Q: What does derived from AMSET without the carriers' screening of phonons (r2SCAN's bands fitted to HSE06's, with spin-orbit coupling), and from the phonons' Boltzmann equation (r2SCAN) give for Zn3Cs2Se4 in Ibam, orthorhombic (temperature: 900, bands: hse06, carriers: electrons, doping: 19)?
A: The peak figure of merit with electrons at 900 K for the lattice scaled from 300 K is 0.47.

Q: What does derived from AMSET without the carriers' screening of phonons (r2SCAN's bands fitted to HSE06's, with spin-orbit coupling), and from the phonons' Boltzmann equation (r2SCAN) give for GePoO4 in I41/a (temperature: 300)?
A: The peak figure of merit with electrons at 900 K for the lattice scaled from 300 K is 0.32.

Q: What does derived from AMSET without the carriers' screening of phonons (r2SCAN's bands fitted to HSE06's, with spin-orbit coupling), and from the phonons' Boltzmann equation (r2SCAN) give for InAu3O6 in C2/m, monoclinic (temperature: 900, bands: hse06, carriers: electrons, doping: 19)?
A: The peak figure of merit with electrons at 900 K for the lattice scaled from 300 K is 0.39.

Task: estimate the derived from AMSET without the carriers' screening of phonons (r2SCAN's bands fitted to HSE06's, with spin-orbit coupling), and from the phonons' Boltzmann equation (r2SCAN) result for ScCuTe2 in P3m1, trigonal (temperature: 300).
Answer: peak figure of merit with electrons at 900 K for the lattice scaled from 300 K 1.67